Magnesium-site gallium (GaMg) in MgCd2HgSe4 [I-42m] (doped with 12.5% gallium) was studied in r2SCAN, where its lattice constant a equals 6.099 Å, its lattice constant c equals 12.21 Å, its mean distance from the doped site to its 4 nearest neighbours equals 2.464 Å and its change in volume per atom equals 0.203 %.